Computed values

F7Na2NiV in Imma, neutral point defect v_{F} (next to 1 V), 44-site supercell by DFT-PBEsol (remark: not the ground state; doubtful: the moment doesn't fit the electron count, so bands are partly filled on this k-mesh) → net μ_spin per cell 16.37 μ_B, highest spin magnetic moment among all atomic sites 1.857 μ_B
NOSc2 in C2/c, (001) face, 8.9 Å thick film by hybrid DFT (HSE06) → calculated bandgap 0.00 eV
Heusler DyPd2Sn, (110) face, 9.5 Å thick film by SevenNet-l3i5 (machine-learned potential) → surface energy σ 0.69 J m⁻²
TiV2 in I4/mmm by DFT-PBEsol (remark: without LO-TO splitting) → top zone-centre optical mode 267 cm⁻¹
Ge2K2O7Pb2 in P-3 by DFT (r2SCAN) → a 5.792 angstrom, unit-cell edge length c 7.913 angstrom, crystal density 5.416 g/cc, mean NN distance 1.986 angstrom, average bond length from Pb to its 3 closest atoms 2.209 angstrom
In7GaSe5S3 in Pm by SevenNet-0+D3(BJ) (machine-learned potential) → lowest zone-centre optic mode frequency (negative when imaginary) 30.14 cm⁻¹
Nb2PtTa3 in Cmmm by DFT (r2SCAN) → crystal density 14.71 g/cc, mean NN distance 2.795 angstrom, a 4.611 angstrom, unit-cell parameter b 13.55 angstrom, unit-cell edge length c 3.338 angstrom, average bond length from Nb to its 8 closest atoms 2.824 angstrom
Cs5F4H in I4/m, (110) face, 20.1 Å thick film by HSE12s → calculated lowest direct band-gap energy E_dir 3.649 eV
BaCuSr2 in R3m by DFT (r2SCAN) → N(E) within ~0.4 eV of EF 1.009 states/eV per atom
As3Ga5NP in Cm, (010) face, 7.6 Å thick film by r²SCAN+D3(BJ)+SOC (remark: doubtful: it includes the strain energy of another functional's geometry) → surface energy σ 0.81 J m⁻²
Cu2GaInSe4 in I-4 by DFT-PBEsol → bulk modulus K 25 GPa
Mo4NbTa2Ti in R-3m, (11-20) face, 11.3 Å thick film by hybrid DFT (HSE06) → WF 4.69 eV
CrRh in P4/mmm, (110) face, 5.5 Å thick film by DFT-PBEsol (remark: doubtful) → WF 4.81 eV
Cd5SSe2Te2 in Cm, (010) face, 6.6 Å thick film by PET-MAD-S 1.6 (machine-learned potential) → surface energy σ 0.36 J m⁻²
BiBr2SbSr4 in P2_1/m by hybrid DFT (HSE06) → formation energy from the elements -1.58 eV atom⁻¹
Cu2InPt3 in Cmmm, (010) face, 12.1 Å thick film by BEEF-vdW → WF 4.94 eV
CoMnSn4 in C2/m, point defect Ni_{Co}, substituted fraction x = 1/4 by DFT (r2SCAN) (remark: doubtful) → a 9.162 angstrom, unit-cell parameter b 11.63 angstrom, unit-cell edge length c 6.487 angstrom, mean dopant–neighbour distance over the 10 closest atoms 2.810 angstrom, relative change in mean atomic volume 0.738 %
Nb2Cr3Si in R-3m, neutral Cr-on-Si antisite, 24-atom cell by DFT (r2SCAN) → N(E) within ~0.4 eV of EF 0.715 states/eV per atom
Pd3CuGa2 in Ibam, (010) surface, 13.1 Å film by DFT-PBEsol → surface energy σ 1.24 J m⁻²
AuGa2Pt in P-3m1, point defect Cu_{Au}, substituted fraction x = 1/9 by DFT (r2SCAN) → substitution energy 0.50 eV
Bi3Hf2Sb3 in Cm by hybrid DFT (HSE06) → bulk modulus K 74 GPa
Al2As8GaIn5 in Pm by SG4 → calculated energy gap between occupied and unoccupied states 0.171 eV
Sr3Cu2O5 in Immm, (010) surface, 7.8 Å film by DFT (r2SCAN) → calculated bandgap 0.22 eV
perovskite manganese titanate, (100) face, 10.6 Å thick film by DFT (r2SCAN) (remark: not the ground state) → EA 3.38 eV